First-principles data

| Compound | Method | Remark | Vacancy-mediated migration barrier of substitutional Zn on Rh sites along [001], as an Zn–vacancy pair [eV] | Vacancy-mediated migration barrier of substitutional Zn on Rh sites along [1-30], as an Zn–vacancy pair [eV] | Zn interstitial(cy) migration barrier along [001] [eV] |
|---|---|---|---|---|---|
| GB diffusion of Zn in the Σ5 (310)[001] symmetric tilt GB of fcc Rh | PBEsol | the same calculation in r2SCAN missed its lab check | 0.99 | 1.00 | 1.63 |